With r2SCAN, we obtain for CaMgGeO₄ olivine a shear modulus of 55 GPa and a Young's modulus of 139 GPa.
With r2SCAN, we obtain for wolframite-type ScTaO₄ a shear modulus of 79 GPa and a Young's modulus of 209 GPa.
Calculations on CoTiO₃ [R3c] with r²SCAN+U yield a shear modulus of 77 GPa and a Young's modulus of 204 GPa.
Calculations on HfCoGa [P6̄2m] with r2SCAN yield a shear modulus of 78 GPa and a Young's modulus of 200 GPa.
Calculations on NiF₃ [R3̄] with r²SCAN+U yield a shear modulus of 45 GPa and a Young's modulus of 107 GPa.
With r2SCAN, we obtain for Cu3MoSe4 [P-43m] a shear modulus of 17 GPa and a Young's modulus of 44 GPa.
With r2SCAN, we obtain for Mg₅Ta₃N₈ [R3̄m] a shear modulus of 157 GPa and a Young's modulus of 377 GPa.
Calculations on ErHf₂Sn [Cmcm] with r2SCAN yield a shear modulus of 53 GPa and a Young's modulus of 133 GPa.
Calculations on Ag2HfS3 [Cmce] with r2SCAN yield a shear modulus of 22 GPa and a Young's modulus of 61 GPa.
With r2SCAN, we obtain for AlB2-type TiB₂ [P6/mmm] a shear modulus of 266 GPa and a Young's modulus of 596 GPa. Experiment gives it a shear modulus of 238 GPa (typical polycrystalline ceramic, density 4.48 g/cm3) and a Young's modulus of 560 GPa (ceramic, >95% dense).
Calculations on YMnAl [Imma] with r2SCAN yield a shear modulus of 51 GPa and a Young's modulus of 124 GPa.
With r²SCAN+rVV10, we obtain for KTm₂Ag₃Se₅ [Cmcm] a shear modulus of 19.6 GPa and a Young's modulus of 51.7 GPa.
With r2SCAN, we obtain for CaMn₃Ti₄O₁₂ [Im3̄] a shear modulus of 114 GPa and a Young's modulus of 290 GPa.
Calculations on Ba2HfTiO6 [P4mm] with r2SCAN yield a shear modulus of 101 GPa and a Young's modulus of 249 GPa.
Calculations on RuRh [P-6m2] with r2SCAN yield a shear modulus of 148 GPa and a Young's modulus of 384 GPa.
Calculations on Ca3MgSi2O8 [P21/c] with r2SCAN yield a shear modulus of 56 GPa and a Young's modulus of 143 GPa.